crystal	symmetry	system	method	remark	total energy per atom referenced to zero strain [meV atom⁻¹]
PdNi3Ge2Si2	Pm	+2.4% biaxial strain in the (100) plane, other dimensions held	LDA	doubtful	16.74